Computed values

Within PBEsol, a monoclinic Ag2Cu3Al5(010) slab [C2/m] (6.2 Å thick film) is found to have a DOS near E_F (about ±0.2 eV) of 0.380 states/eV per atom.
Within PBEsol, a cubic niobium(II) oxide(110) slab [Pm-3m] (16.8 Å thick film) is found to have a DOS near E_F (about ±0.2 eV) of 0.511 states/eV per atom.
NbNiAl2 [I-4m2] was studied in r2SCAN, where its DOS near E_F (about ±0.2 eV) equals 0.818 states/eV per atom and its ⟨v_F⟩ equals 3.085 10⁵ m/s.
an orthorhombic YSc5N6(010) slab [Cmmm] (13.6 Å thick film) was studied in PBEsol, where its DOS near E_F (about ±0.2 eV) equals 0.021 states/eV per atom.
cubic cerium monosulfide [Fm-3m] was studied in WC (remark: doubtful), where its DOS near E_F (about ±0.2 eV) equals 1.730 states/eV per atom.
Within AM05, hexagonal ScZn3 [P63/mmc] is found to have a DOS near E_F (about ±0.2 eV) of 0.498 states/eV per atom.
The (100) surface of tetragonal BaNi2As2 [I4/mmm] (12.2 Å film) was studied in PBEsol, where its DOS near E_F (about ±0.2 eV) equals 0.666 states/eV per atom.
a monoclinic CoAl6(100) slab [C2/m] (8.6 Å thick film) was studied in PBE, where its DOS near E_F (about ±0.2 eV) equals 0.471 states/eV per atom.
Within PBEsol, the (010) surface of Co4SiGe [P21/m] (5.6 Å film) is found to have a DOS near E_F (about ±0.2 eV) of 1.197 states/eV per atom, a spin polarization near the Fermi level of -55.59 % and a maximum local spin moment of 1.679 μ_B.
a monoclinic molybdenum diphosphide(100) slab [C2/m] (14.7 Å thick film) was studied in PBE, where its DOS near E_F (about ±0.2 eV) equals 0.339 states/eV per atom.
Within r2SCAN, orthorhombic NbMoAs2 [Imm2] is found to have a DOS near E_F (about ±0.2 eV) of 0.468 states/eV per atom and a ⟨v_F⟩ of 4.384 10⁵ m/s.
Within PBEsol, the (11-20) surface of AuCd [R-3m] (9.0 Å film) is found to have a DOS near E_F (about ±0.2 eV) of 0.350 states/eV per atom.